First-principles data

the (100) LaPdSb$_{2}$ surface (space group P4/nmm) (film 4.5 angstroms in thickness) was studied in HISS+SOC (remark: doubtful: it includes the strain energy of another functional's geometry), where its surface energy equals 0.80 J/m2.
the (010) Na$_{2}$CN$_{2}$ surface (space group C2/m) (film 14.8 angstroms in thickness) was studied in DFT (r2SCAN), where its surface energy equals 0.35 J/m2.
Within hybrid DFT (HSE06), the (110) Zr$_{4}$TiIn$_{5}$ surface (space group P4/mmm) (film 6.5 angstroms in thickness) (remark: doubtful: it includes the strain energy of another functional's geometry) is found to have a surface energy of 1.42 J/m2.
Within DFT (r2SCAN), the (11$\bar{2}$0) TiV$_{2}$C$_{2}$ surface (space group R$\bar{3}$m) (film 5.9 angstroms in thickness) is found to have a surface energy of 3.44 J/m2.
the (100) CaNiGe surface (space group P4/nmm) (film 10.3 angstroms in thickness) was studied in DFT-PBEsol, where its surface energy equals 1.03 J/m2.
the (001) YNi$_{2}$Zn$_{4}$ surface (space group P4$_{2}$/mnm) (film 10.1 angstroms in thickness) was studied in DFT (r2SCAN), where its surface energy equals 1.53 J/m2.
the (100) HfPtPd$_{2}$ surface (space group I4/mmm) (film 4.0 angstroms in thickness) was studied in HSE12s (remark: doubtful: it includes the strain energy of another functional's geometry), where its surface energy equals 1.93 J/m2.
the (100) beta-TaNO surface (space group P2$_{1}$/c) (film 9.8 angstroms in thickness) was studied in DFT (r2SCAN), where its surface energy equals 1.52 J/m2.
Within DFT (r2SCAN), the (001) NbNiB$_{2}$ surface (space group Pnma) (film 8.1 angstroms in thickness) is found to have a surface energy of 3.09 J/m2.
the (11$\bar{2}$0) CaRuGa$_{2}$ surface (space group R$\bar{3}$m) (film 8.4 angstroms in thickness) was studied in DFT (r2SCAN), where its surface energy equals 1.31 J/m2.
the (101) CuAl$_{5}$ surface (space group P4/mmm) (film 8.2 angstroms in thickness) was studied in DFT (r2SCAN), where its surface energy equals 1.12 J/m2.
Within PET-OMAD-S (machine-learned potential), the (10$\bar{1}$0) Sc$_{2}$Au$_{4}$ZnGa surface (space group R$\bar{3}$m) (film 5.3 angstroms in thickness) is found to have a surface energy of 1.00 J/m2.